Calculated properties

We ran r2SCAN+rVV10 on a film of Pm$\bar{3}$m scandium trialuminide (100) on Fm$\bar{3}$m sodium chloride (100) and found that its shortest interatomic distance across the interface is 2.74 angstrom and its interface dipole Δ is 1.75 eV.

When Pnma germanium selenide (100) deposited on P$\bar{3}$m1 SrMg$_{2}$As$_{2}$(0001) is calculated with r2SCAN+rVV10 with HSE06 band edges, the valence band lineup (GeSe measured from SrMg$_{2}$As$_{2}$) is 0.00187 eV and the conduction band lineup (GeSe measured from SrMg$_{2}$As$_{2}$) is -0.524 eV.

We ran DFT (r2SCAN) on Er$_{2}$IrOs (space group No. 123) (remark: 4f moments left out) and found that its magnetic moment per atom is 0.00 μ_B/atom.

When monolayer PtSe2 on Ru(10-11) is calculated with r2SCAN+rVV10 (remark: the sheet didn't stay whole), the work of separation without relaxation is 2.15 J m-2, the out-of-plane spacing between the 2D layer and the electrode is 2.02 angstrom, the contact work function is 5.04 eV and the ΔE$_{vac}$ on adding the sheet is 0.0358 eV.

When the (211) surface of ScRh4Si2 (space group Pnma) is calculated with DFT (r2SCAN), the specific surface energy is 2.13 J m-2.

We ran r2SCAN+rVV10 on a film of Fm$\bar{3}$m copper(100) on Fd$\bar{3}$m HfMo$_{2}$(100) and found that its interface separation energy is 3.55 J m-2, its shortest interatomic distance across the interface is 2.45 angstrom and its Φ(Cu) − Φ(HfMo$_{2}$) is 0.840 eV.

We ran DFT (r2SCAN) on a molybdenum contact to In$_{2}$AsP(110) and found that its interfacial energy σ is 0.839 J m-2.

We ran r2SCAN+rVV10 on a film of P6$_{3}$22 nickel nitride (11$\bar{2}$1) on Pnma barium bromide (001) (remark: this method failed a lab check: work of separation) and found that its interface separation energy is 0.755 J m-2.

When the germanium–SiGe (Ge fraction 0.40625) heterointerface on a (001) Si$_{0.5}$Ge$_{0.5}$ substrate is calculated with HSE06 + spin-orbit coupling, the conduction band lineup (Si$_{0.59375}$Ge$_{0.40625}$ measured from Ge) is -0.337 eV, the valence band lineup (Ge measured from Si$_{0.59375}$Ge$_{0.40625}$) is 0.581 eV, the calculated E$_{g}$(Ge) is 0.681 eV and the calculated E$_{g}$(Si$_{0.59375}$Ge$_{0.40625}$) is 0.924 eV.

When Fm$\bar{3}$m sodium chloride (100) deposited on Im$\bar{3}$ iridium triphosphide (110), lattice match 3 is calculated with r2SCAN+rVV10 with HSE06 band edges, the valence band lineup (NaCl measured from IrP$_{3}$) is -4.34 eV and the conduction band lineup (NaCl measured from IrP$_{3}$) is 1.65 eV.

When a film of Pm$\bar{3}$m YPd$_{3}$(100) on Pm$\bar{3}$m barium zirconate (100) is calculated with r2SCAN+rVV10, the shortest interatomic distance across the interface is 2.61 angstrom and the interface dipole Δ is 1.08 eV.

When P$\bar{4}$3m copper niobium selenide (110) deposited on Pbam lead zirconate (100) is calculated with r2SCAN+rVV10 with HSE06 band edges, the valence band lineup (Cu$_{3}$NbSe$_{4}$ measured from PbZrO$_{3}$) is 0.838 eV and the conduction band lineup (Cu$_{3}$NbSe$_{4}$ measured from PbZrO$_{3}$) is -0.547 eV.

We ran r2SCAN+rVV10 on Pmmn Ag3Sn(001) on R-3m CuAlO2(01-12) and found that its shortest interatomic distance across the interface is 2.42 angstrom and its interface dipole Δ is 0.407 eV.

We ran r2SCAN+rVV10 on a film of Pmmn ruthenium diboride (001) on C2/m gallium oxide (100) (remark: this method failed a lab check: work of separation) and found that its interface separation energy is 1.61 J m-2.

When a film of F$\bar{4}$3m gallium arsenide (111)B on R$\bar{3}$c alumina(0001) is calculated with r2SCAN+rVV10, the interface separation energy is 1.41 J m-2, the shortest interatomic distance across the interface is 1.90 angstrom and the interface dipole Δ is 0.453 eV.

When a film of Fm$\bar{3}$m scandium nitride (100) on P4$_{2}$/mnm titanium dioxide (100) is calculated with r2SCAN+rVV10, the interface separation energy is 0.558 J m-2, the shortest interatomic distance across the interface is 2.34 angstrom and the interface dipole Δ is -1.22 eV.